HSE06 gives rhombohedral Cs$_4$NaSnWO$_3$F$_9$ [R3m] a theoretical minimum direct band gap of 5.33 eV and a theoretical fundamental gap including spin–orbit effects of 5.33 eV.

r2SCAN+rVV10 gives AlBe2AgTe4 [I-4] an average volume per atom of 26.0 Å³/atom.

r2SCAN gives hexagonal ScInS$_2$ (scandium indium sulfide) [P6$_3$/mmc] an average volume per atom of 22.5 Å³/atom.

r2SCAN gives tetragonal CuGa$_3$P$_2$Se$_2$ [P$\bar{4}$m2] a theoretical minimum direct band gap of 0.85 eV.

r2SCAN predicts that a neutral vacant Se site in hexagonal LiSrYbAlSbSe$_2$ [P6$_3$/mmc] has a ΔM$_{tot}$ per vacancy of 0.00 μB.

r2SCAN predicts that orthorhombic Pt$_2$AgP (platinum silver phosphide) [Cmcm] has a crystal density of 12.36 g/cm³, an energy relative to competing phases of 180 meV/atom, a cohesive energy (E$_{coh}$) of 4.59 eV per atom and a density of states at the Fermi level of 0.38 per eV per atom.

HSE06 predicts that orthorhombic Ga$_3$BO$_6$ [Pnma] has a theoretical VBM–CBM gap of 4.99 eV.

r2SCAN+U+rVV10 gives the (11$\bar{1}$) surface plane of monoclinic CuTaO$_3$ (copper tantalum oxide) [C2/m] a surface energy per unit area of 0.81 J m⁻².